formula, case, method, remark, result
"SiHCl3* → SiCl3* + H* on Br-precovered, Si-terminated tetragonal MoSi2(112) (6.5 Br/nm²)", cell cross-section 1.24 nm^2, harmonic transition-state theory on rev-vdW-DF2, "this method missed its lab check on clean surfaces' barriers; the surface itself rearranges; the layer rearranges into a lower form than its reference; the layer has a lower arrangement that the search missed; counts from the reactant's rearranged layer; the top may be too high, as its layer is in a higher form than the reactant's; may be too fast, as any rise to the separated fragments isn't counted", decadic logarithm of the forward rate coefficient in s⁻¹ at 200 °C -4.2; decadic logarithm of the forward rate coefficient in s⁻¹ at 300 °C -1.4; decadic logarithm of the forward rate coefficient in s⁻¹ at 400 °C 0.6
N2H4(ads) → 2 NH2(ads) on Ru(0001) with 5.9 preadsorbed Cl atoms per nm², cell cross-section 1.02 nm^2, harmonic transition-state theory on r2SCAN+rVV10//rev-vdW-DF2, the same calculation in rev-vdW-DF2 missed its lab check on clean surfaces' barriers, "decadic logarithm of the forward rate coefficient in s⁻¹ at 200 °C 7.5; decadic logarithm of the forward rate coefficient in s⁻¹ at 300 °C 8.5; decadic logarithm of the forward rate coefficient in s⁻¹ at 400 °C 9.2; common logarithm of the rate constant of the back reaction in s⁻¹ per site, at 300 °C and unit coverages -1.7"
decomposition step of surface-bound cyclic CH2CH2CH2CH2CH2 to cyclic CH2CH2CH2CH2CH plus adsorbed H on Al/Ru-terminated RuAl(110), -, harmonic transition-state theory on r2SCAN+rVV10//rev-vdW-DF2, the same calculation in rev-vdW-DF2 missed its lab check on barriers; the slab's lower magnetic state isn't used, "decadic logarithm of the forward rate coefficient in s⁻¹ at 200 °C 6.7; decadic logarithm of the forward rate coefficient in s⁻¹ at 300 °C 7.8; decadic logarithm of the forward rate coefficient in s⁻¹ at 400 °C 8.5; common logarithm of the rate constant of the back reaction in s⁻¹ per site, at 300 °C and unit coverages 3.9; log10 of the probability of reaction per surface impingement from the gas at 300 °C -1.6"
the reaction Co(iPr-amd)2* → Co(CH3CH(CH2)NC(CH3)NCH(CH3)CH3)(iPr-amd)* + H* on Co/Si-terminated CoSi(100) precovered with 3.8 I per nm², "1.56 nm² cell, iPr-amd: N,N'-diisopropylacetamidinate", harmonic transition-state theory on optB88-vdW//rev-vdW-DF2, "the same calculation in rev-vdW-DF2 missed its lab check on clean surfaces' barriers; the barrier may be too high, as the path starts above the reactants' lowest state; the search may have missed a lower arrangement of the layer; may be too fast, as any rise to the separated fragments isn't counted", decadic logarithm of the forward rate coefficient in s⁻¹ at 200 °C 2.5; decadic logarithm of the forward rate coefficient in s⁻¹ at 300 °C 4.2; decadic logarithm of the forward rate coefficient in s⁻¹ at 400 °C 5.3
reaction Cu(hfac)(vtms)* → Cu(vtms)* + hfac* on Al/Cu-terminated θ-CuAl2(101), "hfac: hexafluoroacetylacetonate, vtms: vinyltrimethylsilane, SiC5H12", harmonic transition-state theory on RPBE//rev-vdW-DF2, -, decadic logarithm of the forward rate coefficient in s⁻¹ at 200 °C 13.0; decadic logarithm of the forward rate coefficient in s⁻¹ at 300 °C 13.1; decadic logarithm of the forward rate coefficient in s⁻¹ at 400 °C 13.1; log10 of the probability of reaction per surface impingement from the gas at 300 °C -3.8
acetylacetonate transfer from adsorbed Zn(acac) to the Pt(111) surface to leave a bare Zn adatom, acac: acetylacetonate, harmonic transition-state theory on rev-vdW-DF2, this method missed its lab check on barriers, "decadic logarithm of the forward rate coefficient in s⁻¹ at 200 °C 2.3; decadic logarithm of the forward rate coefficient in s⁻¹ at 300 °C 4.2; decadic logarithm of the forward rate coefficient in s⁻¹ at 400 °C 5.5; common logarithm of the rate constant of the back reaction in s⁻¹ per site, at 300 °C and unit coverages 11.6"
cyclo[C(CH2CH3)(O)CHCCHCH]_ad + O_ad → cyclo[C(CH2CH3)(O)CHCCCH]_ad + OH_ad on the (100) surface of Ir, -, harmonic transition-state theory on RPBE//rev-vdW-DF2, -, "common logarithm of the rate constant of the forward reaction in s⁻¹ per site, at 200 °C and unit coverages 0.8; common logarithm of the rate constant of the forward reaction in s⁻¹ per site, at 300 °C and unit coverages 2.9; common logarithm of the rate constant of the forward reaction in s⁻¹ per site, at 400 °C and unit coverages 4.5; common logarithm of the rate constant of the back reaction in s⁻¹ per site, at 300 °C and unit coverages 1.9"
"CH3C(C)NCCHN* → CH3C(C)NC* + HCN* on the (110) face of CoAl, Al/Co-terminated, with 3.3 AlCl nm⁻² preadsorbed", cell cross-section 0.91 nm^2, harmonic transition-state theory on rev-vdW-DF2, "this method missed its lab check on clean surfaces' barriers; the barrier may be too high, as the path starts above the reactants' lowest state", "decadic logarithm of the forward rate coefficient in s⁻¹ at 200 °C 0.8; decadic logarithm of the forward rate coefficient in s⁻¹ at 300 °C 3.1; decadic logarithm of the forward rate coefficient in s⁻¹ at 400 °C 4.7; common logarithm of the rate constant of the back reaction in s⁻¹ per site, at 300 °C and unit coverages -5.6"
"WO2F2* → WO2F* + F* on O-precovered, Si-terminated tetragonal WSi2(112) (4.8 O/nm²)", cell cross-section 1.24 nm^2, harmonic transition-state theory on RPBE//rev-vdW-DF2, "the surface itself rearranges; the barrier may be too high, as the path starts above the reactants' lowest state; the saddle has no imaginary mode on a rigid slab", "decadic logarithm of the forward rate coefficient in s⁻¹ at 200 °C 6.9; decadic logarithm of the forward rate coefficient in s⁻¹ at 300 °C 8.0; decadic logarithm of the forward rate coefficient in s⁻¹ at 400 °C 8.7; common logarithm of the rate constant of the back reaction in s⁻¹ per site, at 300 °C and unit coverages 4.3"
decomposition of adsorbed Co(CH2CHCH2)(CO)3 to adsorbed Co(CH2CHCH2)(CO)2 and adsorbed CO on the Co(0001) surface, -, harmonic transition-state theory on RPBE//rev-vdW-DF2, a ligand is bound by another atom than usual; it probably has a faster way to split; the saddle is mainly another motion than the bond's breaking, decadic logarithm of the forward rate coefficient in s⁻¹ at 200 °C 11.1; decadic logarithm of the forward rate coefficient in s⁻¹ at 300 °C 11.3; decadic logarithm of the forward rate coefficient in s⁻¹ at 400 °C 11.5
HCOOH(ads) → COOH(ads) + H(ads) on acetylacetonate-covered Rh(111) (1.3 ligands/nm²), "1.57 nm² cell, acac: acetylacetonate", harmonic transition-state theory on r2SCAN+rVV10//rev-vdW-DF2, the same calculation in rev-vdW-DF2 missed its lab check on clean surfaces' barriers; the slab's lower magnetic state isn't used, "decadic logarithm of the forward rate coefficient in s⁻¹ at 200 °C 9.0; decadic logarithm of the forward rate coefficient in s⁻¹ at 300 °C 9.6; decadic logarithm of the forward rate coefficient in s⁻¹ at 400 °C 10.1; common logarithm of the rate constant of the back reaction in s⁻¹ per site, at 300 °C and unit coverages 2.2"
surface reaction CH2CHCH(ads) → CH2CCH(ads) + H(ads) on Al/Rh-terminated RhAl(110) initially covered with Al(CH3) at 5.9 per nm², cell cross-section 1.01 nm^2, harmonic transition-state theory on rev-vdW-DF2, "this method missed its lab check on clean surfaces' barriers; the layer rearranges into a higher form than its reference, and a lower one may exist; an adsorbed state may be short-lived; the barrier may be far too high, as the path may not begin at the reactant's lowest pose; only an estimate, as no saddle converged", decadic logarithm of the forward rate coefficient in s⁻¹ at 200 °C 2.4; decadic logarithm of the forward rate coefficient in s⁻¹ at 300 °C 4.3; decadic logarithm of the forward rate coefficient in s⁻¹ at 400 °C 5.6
reaction ScCp3* → Sc(cyclo[CCHCHCHCH])Cp2* + H* on Al/Sc-terminated Al3Sc(111) precovered with 10.3 Sc per nm², cell cross-section 2.03 nm^2, harmonic transition-state theory on optB88-vdW//rev-vdW-DF2, "the same calculation in rev-vdW-DF2 missed its lab check on clean surfaces' barriers; an adsorbed state may be short-lived; it may split as it lands; the barrier may be far too high, as the top wasn't joined to the reactant; no saddle, as the path falls straight to the products; may be too fast, as any rise to the separated fragments isn't counted; further bonds break past the saddle", decadic logarithm of the forward rate coefficient in s⁻¹ at 200 °C 9.9; decadic logarithm of the forward rate coefficient in s⁻¹ at 300 °C 10.7; decadic logarithm of the forward rate coefficient in s⁻¹ at 400 °C 11.2
reaction Hf(CH3)2Cp2* → Hf(CH2)(CH3)Cp2* + H* on Si-terminated HfSi(210) (axes b < c < a), -, harmonic transition-state theory on rev-vdW-DF2, this method missed its lab check on barriers, "decadic logarithm of the forward rate coefficient in s⁻¹ at 200 °C 4.0; decadic logarithm of the forward rate coefficient in s⁻¹ at 300 °C 5.5; decadic logarithm of the forward rate coefficient in s⁻¹ at 400 °C 6.6; common logarithm of the rate constant of the back reaction in s⁻¹ per site, at 300 °C and unit coverages 2.6; log10 of the probability of reaction per surface impingement from the gas at 300 °C -1.8"
decomposition step of surface-bound cyclic C(CCH3)CHCHCHCH to cyclic C(CCH2)CHCHCHCH plus adsorbed H on Co/Si-terminated CoSi2(110), -, harmonic transition-state theory on r2SCAN+rVV10//rev-vdW-DF2, the same calculation in rev-vdW-DF2 missed its lab check on barriers; the surface itself rearranges, decadic logarithm of the forward rate coefficient in s⁻¹ at 200 °C 4.7; decadic logarithm of the forward rate coefficient in s⁻¹ at 300 °C 6.1; decadic logarithm of the forward rate coefficient in s⁻¹ at 400 °C 7.0
*MoO2Br2 → *MoO2Br + *Br on Mo(321) predosed with oxygen to 10.8 atoms nm⁻², cell cross-section 1.11 nm^2, harmonic transition-state theory on rev-vdW-DF2, "this method missed its lab check on clean surfaces' barriers; the layer rearranges into a higher form than its reference, and a lower one may exist; may be too fast, as any rise to the separated fragments isn't counted", "decadic logarithm of the forward rate coefficient in s⁻¹ at 200 °C 6.9; decadic logarithm of the forward rate coefficient in s⁻¹ at 300 °C 7.9; decadic logarithm of the forward rate coefficient in s⁻¹ at 400 °C 8.6; log10 of the probability of reaction per impinging gas molecule at 300 °C, provided the layer does not block it 0.0"
reaction Ni(dmap)2* → Ni(dmap)* + dmap* on Ni/Si-terminated NiSi(111) precovered with 2.6 H per nm², "1.54 nm² cell, dmap: 1-dimethylamino-2-propoxide", harmonic transition-state theory on rev-vdW-DF2, "this method missed its lab check on clean surfaces' barriers; may be too fast, as any rise to the separated fragments isn't counted", "decadic logarithm of the forward rate coefficient in s⁻¹ at 200 °C 9.5; decadic logarithm of the forward rate coefficient in s⁻¹ at 300 °C 10.1; decadic logarithm of the forward rate coefficient in s⁻¹ at 400 °C 10.6; log10 of the probability of reaction per impinging gas molecule at 300 °C, provided the layer does not block it 0.0"
splitting of chemisorbed HCN into adsorbed CN and a hydrogen adatom on Al-terminated NiAl(100), -, harmonic transition-state theory on RPBE//rev-vdW-DF2, -, "decadic logarithm of the forward rate coefficient in s⁻¹ at 200 °C 2.5; decadic logarithm of the forward rate coefficient in s⁻¹ at 300 °C 4.5; decadic logarithm of the forward rate coefficient in s⁻¹ at 400 °C 5.9; common logarithm of the rate constant of the back reaction in s⁻¹ per site, at 300 °C and unit coverages 5.8; log10 of the probability of reaction per surface impingement from the gas at 300 °C 0.0"
reaction TiF4* → TiF3* + F* on Al-terminated γ-TiAl(110) precovered with 3.7 CH3CH(CH2)CH3 per nm², cell cross-section 1.37 nm^2, harmonic transition-state theory on r2SCAN+rVV10//rev-vdW-DF2, "the same calculation in rev-vdW-DF2 missed its lab check on clean surfaces' barriers; the surface itself rearranges; may include a further rebuilding of the surface; the slab's lower magnetic state isn't used; may be too fast, as any rise to the separated fragments isn't counted", decadic logarithm of the forward rate coefficient in s⁻¹ at 200 °C 3.6; decadic logarithm of the forward rate coefficient in s⁻¹ at 300 °C 5.2; decadic logarithm of the forward rate coefficient in s⁻¹ at 400 °C 6.4
the reaction Zr(C2H5)Br3* → ZrBr3* + C2H5* on Al-terminated D023-ZrAl3(110), -, harmonic transition-state theory on r2SCAN+rVV10//rev-vdW-DF2, the same calculation in rev-vdW-DF2 missed its lab check on barriers, "decadic logarithm of the forward rate coefficient in s⁻¹ at 200 °C 7.6; decadic logarithm of the forward rate coefficient in s⁻¹ at 300 °C 8.7; decadic logarithm of the forward rate coefficient in s⁻¹ at 400 °C 9.5; common logarithm of the rate constant of the back reaction in s⁻¹ per site, at 300 °C and unit coverages 11.6"
the reaction SiH4* + Cl* → SiH3* + HCl* on Si-terminated PtSi(011) (axes b < a < c) precovered with 6.3 Cl per nm², 1.58 nm² cell, harmonic transition-state theory on r2SCAN+rVV10//rev-vdW-DF2, "the same calculation in rev-vdW-DF2 missed its lab check on clean surfaces' barriers; the layer rearranges into a higher form than its reference, and a lower one may exist; only an estimate, as no saddle converged", "common logarithm of the rate constant of the forward reaction in s⁻¹ per site, at 200 °C and unit coverages 3.5; common logarithm of the rate constant of the forward reaction in s⁻¹ per site, at 300 °C and unit coverages 4.7; common logarithm of the rate constant of the forward reaction in s⁻¹ per site, at 400 °C and unit coverages 5.6"
reaction AlH2* + CuI* → AlH2I* + Cu* on Cu(111), -, harmonic transition-state theory on rev-vdW-DF2, this method missed its lab check on barriers, "common logarithm of the rate constant of the forward reaction in s⁻¹ per site, at 200 °C and unit coverages 11.4; common logarithm of the rate constant of the forward reaction in s⁻¹ per site, at 300 °C and unit coverages 11.6; common logarithm of the rate constant of the forward reaction in s⁻¹ per site, at 400 °C and unit coverages 11.7; common logarithm of the rate constant of the back reaction in s⁻¹ per site, at 300 °C and unit coverages 11.7"
the reaction SiH3Cl* → SiH2Cl* + H* on Si-terminated NiSi2(111) precovered with 7.8 CO per nm², 1.15 nm² cell, harmonic transition-state theory on r2SCAN+rVV10//rev-vdW-DF2, the same calculation in rev-vdW-DF2 missed its lab check on clean surfaces' barriers; the surface itself rearranges; the layer rearranges into a lower form than its reference; an adsorbed state may be short-lived; the layer has a lower arrangement that the search missed; counts from the reactant's rearranged layer; the layer is metastable, decadic logarithm of the forward rate coefficient in s⁻¹ at 200 °C 2.1; decadic logarithm of the forward rate coefficient in s⁻¹ at 300 °C 3.8; decadic logarithm of the forward rate coefficient in s⁻¹ at 400 °C 5.0
dissociation of cyclic CH(SiCl2)CHCHCHCH* into (Cp)* + SiCl2* on Si/Ti-terminated Ti5Si3(0001), -, harmonic transition-state theory on r2SCAN+rVV10//rev-vdW-DF2, "the same calculation in rev-vdW-DF2 missed its lab check on barriers; run without spin, with rev-vdW-DF2's change with spin added; the program warned about an electronic state; the saddle has no imaginary mode on a rigid slab; the barrier may be too low, as DFT didn't follow the whole path", "decadic logarithm of the forward rate coefficient in s⁻¹ at 200 °C 11.1; decadic logarithm of the forward rate coefficient in s⁻¹ at 300 °C 11.4; decadic logarithm of the forward rate coefficient in s⁻¹ at 400 °C 11.6; common logarithm of the rate constant of the back reaction in s⁻¹ per site, at 300 °C and unit coverages 1.2"